Simulation summary

Calculations on an isolated slab with 3 metal-atom layers built from bulk non-polar Pbcn HfO2 in the (011) orientation (hkl relative to a 4.9 Å × 5.7 Å × 5.2 Å cell, unpassivated) with PBEsol on r2SCAN+rVV10 geometries (remark: not checked against measurements) yield an energy of the crystal that it was cut from relative to the bulk monoclinic (P21/c) phase of 133.1 meV per cation. Calculations on the splitting of SiI3CH3* into CH3* and SiI3* on the tetragonal MoSi2(112) surface with silicon as the outermost layer with optB88-vdW//rev-vdW-DF2 (remark: not checked against measurements) yield a reaction energy (each species adsorbed separately) of -1.24 eV. With transition-state theory on r2SCAN+rVV10, we obtain for the reaction P=O + HF → P(F)-OH of one molecule with one P=O bond in B- and P-doped silica glass with B:P:Si = 3:2:14 (simulated as Si28B6P4O75) (for one 1.45 Å P=O bond chosen for a low-energy transition state, attacked P bonded to 4 O, double-bonded O to 1 P) (remark: not checked against measurements; the glass is a bond-switching model; other bonds change too; the highest of 2 saddles; rough, as the saddle's unstable mode wasn't resolved; a higher saddle may lie on the way; no tunnelling or back reaction) a log10 of the prefactor in s⁻¹ (including the zero-point term, 900 °C) of 12.5. With r²SCAN, we obtain for an O atom (bonded to 2 In and 1 Ga; 3.61 Å from the defect) at interstitial H (charge -1; as a hydroxyl; nearest metals Ga at 2.2 Å, Zn at 2.4 Å, In at 2.7 Å, Ga at 2.8 Å and Zn at 2.9 Å) in a-InGaZnO4 (low density, 5.53 g/cc) (remark: such values missed their lab check; a learned potential made the glass; metals trap two of the electrons, and in HSE06 such forms are almost never as stable as charge +1; includes a lasting rearrangement of the glass) a quadrupole coupling C_Q of ¹⁷O of 5.98 MHz and a field-gradient asymmetry η of 0.59. Calculations on the reaction NH3* → NH2* + H* on Ru(0001) precovered with 2.9 tmm per nm² (1.02 nm² cell, tmm: trimethylenemethane) with harmonic transition-state theory on r2SCAN+rVV10//rev-vdW-DF2 (remark: the same calculation in rev-vdW-DF2 missed its lab check on clean surfaces' barriers) yield a log10 of the forward rate constant in s⁻¹ (200 °C) of 3.8, a log10 of the forward rate constant in s⁻¹ (300 °C) of 5.5, a log10 of the forward rate constant in s⁻¹ (400 °C) of 6.7, a log10 of the backward rate constant in s⁻¹ (300 °C, per site at unit coverages) of 0.4 and a log10 of the reaction probability per collision from the gas (300 °C, if the layer doesn't block it) of -8.0. Calculations on an isolated pair of neutral Y and Ba atoms (lowest electronic state found, head-on collision, by centre-of-mass energy) with scalar-relativistic PBE0 (remark: not checked against measurements) yield a distance of closest approach (at 1 eV) of 2.393 Å, a distance of closest approach (at 3 eV) of 2.185 Å, a distance of closest approach (at 10 eV) of 1.896 Å, a distance of closest approach (at 30 eV) of 1.607 Å, a distance of closest approach (at 100 eV) of 1.274 Å and a distance of closest approach (at 300 eV) of 0.977 Å. With ωB97M-V/SMD//B3LYP-D4, we obtain for the reaction CH3C(O)OOH + SiHF3 → CH3COOH + SiF3(OH) in aqueous solution (undissociated solutes at 1 mol L⁻¹ in pure water, no explicit solvent molecules) (remark: checked against only a few measurements) a Gibbs energy of reaction at 25 °C of -445.8 kJ/mol and an electronic energy of reaction of -453.1 kJ/mol. With rev-vdW-DF2//r2SCAN+rVV10, we obtain for the etch step (*O)SiF3 + HCl(g) → *OH + SiClF3(g) (HCl breaking the last Si-O back bond; once the site has reacted with 1 HF) on amorphous SiO2 surface with an OH density of 4.1 nm⁻² (site with one Si atom initially bonded to three F (1.56, 1.57, 1.57 Å) and one O (1.59 Å), 1.45 nm² surface cell) (remark: r2SCAN+rVV10 missed its lab check on barriers; one patch of a glass that a learned potential made; one site of one small amorphous model; the surface is metastable, as it has a lower form) an activation barrier (from the adsorbed state) of 1.27 eV, a transition-state energy (relative to the separated reactants) of 0.95 eV and a reverse barrier (from the adsorbed products) of 0.90 eV. Calculations on one H2O molecule in amorphous Si4O5N2 (at one cell's lowest site, centred 2.3 Å from the nearest atom of the undisturbed glass, closest contact H to O 1.82 Å) with PBE0-D3(BJ) on r2SCAN+rVV10 geometries (remark: not checked against measurements; a learned potential made the glass; for the intact gas, which may also react with the glass) yield a solution energy (from the free gas, negative if bound) of -0.58 eV. With ωB97M-V/SMD//B3LYP-D4 with 12 explicit outer waters plus a DLPNO-CCSD(T) correction found without them, we obtain for the aqueous equilibrium [Sn(H2O)5]²⁺ + C2H4NO2⁻ ⇌ [Sn(C2H4NO2)(H2O)2]⁺ + 3 H2O (ligand, in any protonation state: glycinate) (remark: the same calculation in ωB97M-V/SMD missed its lab check; the method's mean absolute error on like measurements is 2.3 log units) a log10 of the binding constant at 25 °C of 8.6. Calculations on the reaction IrF6* + Zn* → IrF5* + ZnF* on Ir(111) with r2SCAN+rVV10//rev-vdW-DF2 (remark: the same calculation in rev-vdW-DF2 missed its lab check; the top lies below the separated reactants or products) yield an activation barrier from the separately adsorbed reactants of -0.01 eV. With ωB97X-D3(BJ), we obtain for the NbF5 + SiCl4 → NbClF4 + SiCl3F ligand-exchange transition state in the gas phase (reaction path with 2S+1 = 1) a Si-F distance (forming bond) of 1.78 Å and a Si-F Mayer bond order (forming bond) of 0.67. Calculations on an isolated pair of neutral Ar and Cd atoms (lowest electronic state found, the interaction energy over the bare nuclei's repulsion) with scalar-relativistic r2SCAN (remark: not checked against measurements) yield a screening function (3.5 Å apart) of 7.44e-06. With ωB97M-V//ωB97X-D3(BJ), we obtain for gaseous c-C5H10 (name: cyclopentane) a vertical ionization energy of 11.11 eV and an adiabatic ionization energy of 10.10 eV. With transition-state theory on r2SCAN-D4//ωB97M-V, we obtain for the gas-phase reaction Ti(NMe2)3(OtBu) → Ti(NMe2)3(OH) + Me2C=CH2 (remark: not checked against measurements) a log10 of the high-pressure rate constant in s⁻¹ (200 °C) of -11.6, a log10 of the high-pressure rate constant in s⁻¹ (300 °C) of -7.2 and a log10 of the high-pressure rate constant in s⁻¹ (400 °C) of -4.1. With optB88-vdW//rev-vdW-DF2, we obtain for an adlayer of atomic H on Co/Si-terminated CoSi(100) (1.17 nm² cell) (remark: not checked against measurements) a mean formation energy per adsorbate (0.9 per nm², against H2(g)) of -0.19 eV, a mean formation energy per adsorbate (7.7 per nm², against H2(g)) of -0.22 eV, a mean formation energy per adsorbate (10.2 per nm², against H2(g)) of -0.22 eV, a mean formation energy per adsorbate (12.8 per nm², against H2(g)) of -0.18 eV, a mean formation energy per adsorbate (15.4 per nm², against H2(g)) of -0.13 eV and a mean formation energy per adsorbate (17.9 per nm², against H2(g)) of -0.11 eV.